{"compound": "GeSe2 glass", "system": "reaction Se-Se + CH3OH → Se-OCH3 + H-Se of one molecule with one Se-Se bond, at one 2.31 Å bond picked for a low product, with the attacked Se bonded to 1 Se and 1 Ge, and the leaving Se to 1 Se and 1 Ge at an angle of 108° to the bond", "method": "r2SCAN on r2SCAN+rVV10 geometries", "remark": "not checked against measurements; a learned potential made the glass", "insertion energy of the intact molecule from the gas phase to a site beside the bond in the empty glass [eV]": -0.18}
{"compound": "Ga2O3 glass", "system": "reaction Ga-O + H2S → Ga-SH + H-O of one molecule with one Ga-O bond, representative scissile bond of 1.85 Å, attacked Ga center 5-fold coordinated by O, departing O 2-fold by Ga with a bond angle of 126°", "method": "r2SCAN+rVV10", "remark": "not checked against measurements; a learned potential made the glass; other bonds change too; the search is unsure in glasses with a metal", "insertion energy of the intact molecule from the gas phase to a site beside the bond in the empty glass [eV]": 1.46}
{"compound": "a-SiO2 (normal density, bond-switching model)", "system": "reaction Si-O + HBr → Si-Br + H-O of one molecule with one Si-O bond, attack on Si bonded to 4 O, cleaving one 1.63 Å bond to O that bridges 2 Si at 133°, site chosen for low product energy", "method": "PBE0-D3(BJ) on r2SCAN+rVV10 geometries", "remark": "not checked against measurements; the glass is a bond-switching model", "insertion energy of the intact molecule from the gas phase to a site beside the bond in the empty glass [eV]": -0.50}
{"compound": "amorphous Si52N56H16 (a model of Si-rich SiN:H at 13 at.% H concentration)", "system": "reaction Si-H + NH3 → Si-NH2 + H2 of one molecule with one Si-H bond, local environment of one 1.48 Å bond selected for an energetically low transition state: target Si linked to 1 H and 3 N, outgoing H to 1 Si", "method": "PBE0-D3(BJ) on r2SCAN+rVV10 geometries", "remark": "not checked against measurements; the glass is a bond-switching model; other bonds change too", "insertion energy of the intact molecule from the gas phase to a site beside the bond in the empty glass [eV]": -0.66}
{"compound": "As2Se3 glass", "system": "reaction Se-Se + H2 → Se-H + H-Se of one molecule with one Se-Se bond, typical homopolar bond of 2.36 Å, target Se with 1 Se and 1 As neighbours, departing Se with 1 Se and 1 As neighbours, making 97° with the bond", "method": "rev-vdW-DF2 on r2SCAN+rVV10 geometries", "remark": "not checked against measurements; a learned potential made the glass", "insertion energy of the intact molecule from the gas phase to a site beside the bond in the empty glass [eV]": 0.58}
{"compound": "InGaZnO4 glass", "system": "reaction In-O + H2S → In-SH + H-O of one molecule with one In-O bond, site: one bond selected for low TS energy, length: 2.09 Å, attacked In neighbours: 5 O, leaving O neighbours: 1 Zn + 2 In, angles to the bond at O: 93°, 132°", "method": "rev-vdW-DF2 on r2SCAN+rVV10 geometries", "remark": "not checked against measurements; a learned potential made the glass; other bonds change too; the search is unsure in glasses with a metal; includes a lasting rearrangement of the glass", "insertion energy of the intact molecule from the gas phase to a site beside the bond in the empty glass [eV]": 1.37}
{"compound": "WO3 glass", "system": "reaction W-O + HCl → W-Cl + H-O of one molecule with one W-O bond, representative scissile bond of 1.93 Å, attacked W center 6-fold coordinated by O, departing O 2-fold by W with a bond angle of 109°", "method": "r2SCAN+rVV10", "remark": "not checked against measurements; a learned potential made the glass; its cells are open ones, with large voids; the search is unsure in glasses with a metal", "insertion energy of the intact molecule from the gas phase to a site beside the bond in the empty glass [eV]": -0.46}
{"compound": "silicon (amorphous, hydrogenated, 10 at.% H, cell formula H12Si108)", "system": "reaction Si-H + HBr → Si-Br + H2 of one molecule with one Si-H bond, attack on Si at one representative 1.5 Å bond, its nearest-neighbour distances being 1.50 Å to H and 2.38, 2.39 and 2.41 Å to Si, with the outgoing H attached to 1 Si", "method": "r2SCAN+rVV10", "remark": "not checked against measurements; a learned potential made the glass; some cells of the glass have a lower form", "insertion energy of the intact molecule from the gas phase to a site beside the bond in the empty glass [eV]": 1.15}